Calculated properties

1. monoclinic K2NaBP2 [C2/m]: r2SCAN meta-GGA ρ_calc 1.78 g/cm³, signed distance to the hull of all other phases (positive above) -14 meV atom⁻¹, cohesive energy 3.16 eV atom⁻¹
2. cubic zirconium tantalum fluoride Zr6Ta6F [Fd-3m], spin polarisation off: r2SCAN meta-GGA ρ_calc 10.77 g/cm³, cohesive energy 6.70 eV atom⁻¹, Fermi-level density of states 1.02 per eV per atom
3. orthorhombic lanthanum zinc germanide LaZn3Ge [Cmcm]: r2SCAN+rVV10 ρ_calc 7.15 g/cm³, signed distance to the hull of all other phases (positive above) -5 meV atom⁻¹, cohesive energy 3.21 eV atom⁻¹, Fermi-level density of states 0.30 per eV per atom
4. Sc2Mg2Ru [I4/mmm]: r2SCAN meta-GGA ρ_calc 3.86 g/cm³, signed distance to the hull of all other phases (positive above) -3 meV atom⁻¹, cohesive energy 3.90 eV atom⁻¹, Fermi-level density of states 0.45 per eV per atom
5. NdPt4Hg [F-43m]: r2SCAN meta-GGA ρ_calc 16.75 g/cm³, signed distance to the hull of all other phases (positive above) -84 meV atom⁻¹, Fermi-level density of states 0.32 per eV per atom
6. LuPt2Ge [Pnma]: r2SCAN meta-GGA ρ_calc 15.01 g/cm³, signed distance to the hull of all other phases (positive above) 10 meV atom⁻¹, cohesive energy 5.96 eV atom⁻¹, Fermi-level density of states 0.32 per eV per atom
7. orthorhombic barium gallium nitride BaGaN [Cmcm]: r2SCAN+rVV10 ρ_calc 5.48 g/cm³, signed distance to the hull of all other phases (positive above) 55 meV atom⁻¹, cohesive energy 4.04 eV atom⁻¹, Fermi-level density of states 0.23 per eV per atom
8. SmTaO4 [C2/c]: r2SCAN meta-GGA ρ_calc 8.51 g/cm³, signed distance to the hull of all other phases (positive above) -65 meV atom⁻¹ [observed: density = 8.55 g/cm³ (X-ray diffraction)]
9. hexagonal Co6Si2B [P-62m]: r2SCAN meta-GGA ρ_calc 7.73 g/cm³, signed distance to the hull of all other phases (positive above) 44 meV atom⁻¹, cohesive energy 5.11 eV atom⁻¹, Fermi-level density of states 0.49 per eV per atom
10. B20 PdGa: r2SCAN meta-GGA ρ_calc 9.89 g/cm³, signed distance to the hull of all other phases (positive above) -75 meV atom⁻¹, cohesive energy 4.12 eV atom⁻¹, Fermi-level density of states 0.26 per eV per atom
11. orthorhombic Mg2SnGeN4 [Pmn21]: r2SCAN meta-GGA ρ_calc 4.82 g/cm³, signed distance to the hull of all other phases (positive above) 19 meV atom⁻¹, cohesive energy 4.31 eV atom⁻¹
12. tetragonal Rh4Zn3Al intermetallic [P4/mmm]: r2SCAN meta-GGA ρ_calc 9.95 g/cm³, signed distance to the hull of all other phases (positive above) 1 meV atom⁻¹, cohesive energy 4.37 eV atom⁻¹, Fermi-level density of states 0.36 per eV per atom
13. L21 Cu2MnAl: r2SCAN meta-GGA ρ_calc 6.74 g/cm³, signed distance to the hull of all other phases (positive above) -5 meV atom⁻¹, cohesive energy 3.88 eV atom⁻¹, Fermi-level density of states 0.30 per eV per atom [observed: density = 6.6 g/cm³ (β, ordered Heusler, calculated from X-ray structure)]
14. rhombohedral Sb2TeS2 [R3m]: r2SCAN+rVV10 ρ_calc 5.38 g/cm³, signed distance to the hull of all other phases (positive above) 44 meV atom⁻¹, cohesive energy 3.06 eV atom⁻¹
15. hexagonal scandium tantalum nitride Sc3TaN4 [P63/mmc]: r2SCAN meta-GGA ρ_calc 7.02 g/cm³, signed distance to the hull of all other phases (positive above) 6 meV atom⁻¹, cohesive energy 6.92 eV atom⁻¹, Fermi-level density of states 0.06 per eV per atom
16. monoclinic Li3Bi3Si2O10 [Pc]: r2SCAN meta-GGA ρ_calc 6.06 g/cm³, signed distance to the hull of all other phases (positive above) 66 meV atom⁻¹, cohesive energy 4.85 eV atom⁻¹